Computed values

C10H20O2 (P2_1, No. 4); r2SCAN+rVV10; Bader volume averaged over C sites 8.0 Å³; Bader volume averaged over H sites 6.5 Å³; Bader volume averaged over O sites 15.6 Å³
GaAu11Sr (C2/m, No. 12); r2SCAN meta-GGA; absorptive part of the interband relative permittivity at 3 eV 8.7; absorptive part of the interband relative permittivity at 5 eV 5.0
BaCrTeO6 (C2); r2SCAN meta-GGA; bulk modulus divided by modulus of rigidity 2.63; P-wave velocity VP 5.39 km/s; speed of sound (transverse waves) 2.70 km/s; average sound velocity 3.03 km/s; Debye temperature TD 368 K; minimum lattice thermal conductivity κ_min 1.0 W m-1 K-1
AlNaRb2As2 (Ibam, No. 72); r2SCAN+rVV10; electron band mass 0.18 m₀
Pr4NS3Cl3 (P6_3mc, No. 186); r2SCAN meta-GGA (remark: 4f levels left out); rate of change of the band gap with pressure -4.7 meV/GPa; calculated derivative of the band gap with respect to ln V 0.29 eV; calculated direct-gap volume deformation potential aV 0.36 eV; bulk modulus 61.7 GPa
La2CuAu3Ga4 (P-4m2); r2SCAN meta-GGA; minimum gold–gallium bond distance d_min 2.55 Å; minimum copper–gallium bond distance d_min 2.55 Å; minimum lanthanum–gold bond distance d_min 3.36 Å
AlY3Si3 (Cmcm, No. 63); r2SCAN meta-GGA; volume-specific absorption cross-section σ_abs/V of a small sphere in H₂O (400–700 nm) 13 μm²/μm³; volume-specific absorption cross-section σ_abs/V of a small sphere in H₂O (700–1350 nm) 5.0 μm²/μm³
MnZnMg6O8 (P4/mmm, No. 123); r2SCAN+U; electron eff. mass (ab plane) 0.35 m₀; electron m* (∥ c) 0.36 m₀
C10H26O6P2Sn (P-1, No. 2); r2SCAN+rVV10; n(C 2p) per atom summed over filled states 3.2; DOS-weighted average of E − E_VBM over occupied C 2p states -3.52 eV; n(P 3p) per atom summed over filled states 1.5; DOS-weighted average of E − E_VBM over occupied P 3p states -5.60 eV; n(O 2p) per atom summed over filled states 4.8; DOS-weighted average of E − E_VBM over occupied O 2p states -3.05 eV
BiY4Te2Se (P2/m, No. 10); r2SCAN+rVV10; DOS at the Fermi level 0.43 per eV per atom
GaIn2Ba (Amm2, No. 38); r2SCAN meta-GGA; hyperbolic window width 0.00 eV; mean imaginary part of the interband dielectric function from 800 to 2500 nm 42
Ag2Mg9Sr (I4_1/amd, No. 141); r2SCAN meta-GGA; ⟨q_Bader⟩(Sr) 1.31 e; ⟨q_Bader⟩(Mg) 0.77 e; ⟨q_Bader⟩(Ag) -4.13 e
Na2Pd(NO2)4 (Pna21); r2SCAN meta-GGA; distance to the convex hull 88 meV/atom; cohesive energy 3.89 eV atom⁻¹; crystal density 2.85 g/cm3
Co2Hf2Sc (P4/mbm, No. 127); r2SCAN meta-GGA; net spin moment 0.00 μ_B/atom
PaEr2K2S6 (C2/m, No. 12); r2SCAN+rVV10; total magnetic moment without the 4f contribution 1 μB per formula unit; magnetization μ₀M without 4f moments 0.038 T
CaCr6Ge6 (Amm2); r2SCAN meta-GGA; net spin moment 0.00 μ_B/atom
Ca4Bi2Sb (I-42d); r2SCAN+rVV10; CIELAB lightness 66; CIELAB a* -4; colour coordinate b* -7; chroma C* 9
Sc6ZnP2Se3 (C2/m); r2SCAN meta-GGA (remark: metallic, and in good metals electrons carry most of the heat); bulk modulus divided by modulus of rigidity 1.75; P-wave velocity VP 5.89 km/s; speed of sound (transverse waves) 3.36 km/s; average sound velocity 3.73 km/s; Debye temperature TD 410 K; minimum lattice thermal conductivity κ_min 0.96 W m-1 K-1
PaYN2Se (I4mm, No. 107); r2SCAN meta-GGA; absolute value of the nuclear quadrupole coupling constant of nitrogen 0.610 MHz; highest N NQR frequency 0.551 MHz; Se-site Vzz -3.28 ×10²¹ V/m²; selenium electric field gradient (EFG) asymmetry parameter 0.00
In4Au (Ccce, No. 68); r2SCAN meta-GGA; shear modulus 12.1 GPa; modulus of elasticity 33.6 GPa; Poisson's ratio ν 0.39; crystal density 8.77 g/cm3; bulk modulus 51.6 GPa; universal elastic anisotropy index 0.08
GaCuRhCa2 (Imm2, No. 44); r2SCAN meta-GGA; Cu-site Vzz -7.22 ×10²¹ V/m²; copper electric field gradient (EFG) asymmetry parameter 0.70; absolute value of the nuclear quadrupole coupling constant of copper 38.4 MHz; highest Cu NQR frequency 20.7 MHz; Ga-site Vzz 8.91 ×10²¹ V/m²; gallium electric field gradient (EFG) asymmetry parameter 0.47
Zn17MgSc (R3m, No. 160); r2SCAN meta-GGA; absorptive part of the interband relative permittivity at 3 eV 17; absorptive part of the interband relative permittivity at 5 eV 3.5
AuMnLaGe2 (I-4m2, No. 119); r2SCAN meta-GGA; n(Au 5d) per atom summed over filled states 9.6; normalized first moment of the occupied Au 5d projected density of states about EF -5.53 eV; n(Ge 4s) per atom summed over filled states 1.4; normalized first moment of the occupied Ge 4s projected density of states about EF -9.25 eV; n(Ge 4p) per atom summed over filled states 3.1; normalized first moment of the occupied Ge 4p projected density of states about EF -3.44 eV
InCl2 (Pnna, No. 52); r2SCAN+rVV10 shifted to the HSE06 gap; index of refraction along a at a wavelength of 589 nm 2.00; index of refraction along b at a wavelength of 589 nm 1.94; refractive index along the c axis at 589 nm 1.95; vs experiment: InCl2 (phase not stated): refractive index = 1.726